First-principles data

HSE06 gives trigonal NbV$_2$SiC$_4$ [P3m1] a density of states N(E) averaged over approximately E$_F$ ± 0.2 eV of 0.414 states/eV per atom.